- titanium platinum selenide Ti<sub>2</sub>PtSe<sub>6</sub> (C2/m): rVV10 (remark: without LO-TO splitting) highest Γ-point phonon frequency 270 cm-1
- Pb4CdSnS6 (P2/m): PET-OMat-S (machine-learned potential) frequency of the lowest Γ-point optical mode (negative values denote imaginary frequencies) 29.04 cm-1
- wurtz-stannite Ag<sub>2</sub>HgGeS<sub>4</sub>: WC harmonic average of the effective mass of holes over crystal directions 0.229 m_e
- C<sub>6</sub>H<sub>23</sub>N<sub>3</sub>NiO<sub>7</sub>Te (P-1): PBEsol+SOC maximum local spin moment 1.508 Bohr magnetons, largest magnitude of the atomic orbital moment μ<sub>L</sub> 0.133 Bohr magnetons